According to DFT (PBEsol), Cs₂I₅Cl (space group R-3m) has a mean clamped-ion dielectric constant of 4.830 and a static refractive index n(0) averaged over directions of 2.198.

According to DFT (PBEsol), TaZn7 (space group Fm-3m) has a lowest optical phonon frequency at Γ (imaginary shown as negative) of 18.41 cm^-1.

According to rVV10, Mo₄Se₅Te₃ (space group P3m1) (remark: without LO-TO splitting) has a highest optical phonon frequency at Γ of 321 cm^-1.

According to DFT (r2SCAN), Zr4MoAl3 (space group I4/mmm) has a formation enthalpy of -0.38 eV atom⁻¹.